Simulation summary

Task: estimate the GGA-PBE result for HfO6Sr2Ti [I4/m] (+2.25% (001) biaxial strain).
Answer: lattice constant a 5.797 Å, lattice constant c 8.017 Å, density 6.135 g/cm³, mean distance to the nearest neighbour 2.138 Å, shortest distance from Ti to its first shell of neighbours 1.948 Å and longest distance from Ti to its first shell of neighbours 2.024 Å

Q: What does SevenNet-l3i5 (machine-learned potential) give for HfNbO8TiZr [I-4] (+2.4% (001) biaxial strain)?
A: The energy relative to the unstrained cell is 15.24 meV/atom and the mean in-plane stress, positive in tension is 8.752 GPa.